{"formula": "*CH2CH2OH → *CH2CHOH + *H over Rh(111)", "xc": "optB88-vdW//rev-vdW-DF2", "remark": "the same calculation in rev-vdW-DF2 missed its lab check", "activation energy (E_a) relative to the adsorbed reactant state [eV]": 0.65}
{"formula": "cyclo[CH(O)CHCHCHCH]* + * → cyclo[CCH(O)CHCHCH]* + H* over Ru(10-15)", "xc": "optB88-vdW//rev-vdW-DF2", "remark": "the same calculation in rev-vdW-DF2 missed its lab check", "activation energy (E_a) relative to the adsorbed reactant state [eV]": 0.68}
{"formula": "reaction MoCp(CO)3* → MoCp(CO)2* + CO* on Mo(110)", "xc": "optB88-vdW//rev-vdW-DF2", "remark": "the same calculation in rev-vdW-DF2 missed its lab check", "activation energy (E_a) relative to the adsorbed reactant state [eV]": 0.46}
{"formula": "*CHC → *C2 + *H over Ir(211)", "xc": "r²SCAN+rVV10//rev-vdW-DF2", "remark": "the same calculation in rev-vdW-DF2 missed its lab check", "activation energy (E_a) relative to the adsorbed reactant state [eV]": 1.04}